DFT results

## clean p(2×2)-reconstructed Si0.5Ge0.5(100) surface with asymmetric dimers, reaction Si2H6 → SiH2(SiH3)* + H*, 1.22 nm² cell
r2SCAN+rVV10 results
remark: one random arrangement of the alloy
Si–Ge separation at the saddle point for the bond that forms: 2.91 Å
H–Si separation at the saddle point for the bond that forms: 1.79 Å
dTS(Si–H) of the bond cleaved in the reaction: 1.65 Å
lower bound on the imaginary frequency of the transition state: 92 cm-1
zero-point correction to the TS energy referenced to the separated reactants: -0.03 eV

## Ge(111)-Cl surface, reaction SiH4(g) + Cl* → SiH3* + HCl(g) (exchange with a surface group; the two bonds swap partners) at a surface Ge atom, 1.25 nm² cell
r2SCAN+rVV10 results
R(Si-Ge) in the transition-state geometry, new bond: 2.86 Å
R(H-Cl) in the transition-state geometry, new bond: 1.85 Å
TS bond length of the Si–H bond that is cleaved: 1.67 Å
TS bond length of the Ge–Cl bond that is cleaved: 3.24 Å
lower bound on the imaginary frequency of the transition state: 471 cm-1

## strained Si0.75Ge0.25(001)-(2×1):H, lattice-matched in plane to Si (−1.0%), with the reaction site excluded from the H coverage, reaction SiHCl3(g) → SiHCl2* + Cl* (dissociative adsorption; SiHCl2 goes to the Ge atom and Cl to the Si atom) at the two atoms of one dimer (bare Si and bare Ge), 2.36 nm² cell
r2SCAN+rVV10 results
remark: one random arrangement of the alloy
R(Si-Ge) in the transition-state geometry, new bond: 2.99 Å
R(Cl-Si) in the transition-state geometry, new bond: 2.37 Å
TS bond length of the Si–Cl bond that is cleaved: 2.18 Å
lower bound on the imaginary frequency of the transition state: 88 cm-1

## strained Ge0.875Sn0.125(001)-(2×1):H, lattice-matched in plane to Ge (−1.9%), with the reaction site excluded from the H coverage, reaction SiHCl3(g) → SiHCl2* + Cl* (dissociative adsorption) at the two atoms of one dimer (bare Ge and bare Ge), 2.56 nm² cell
r2SCAN+rVV10 results
remark: one random arrangement of the alloy
R(Si-Ge) in the transition-state geometry, new bond: 2.79 Å
R(Cl-Ge) in the transition-state geometry, new bond: 2.52 Å
TS bond length of the Si–Cl bond that is cleaved: 2.19 Å
lower bound on the imaginary frequency of the transition state: 58 cm-1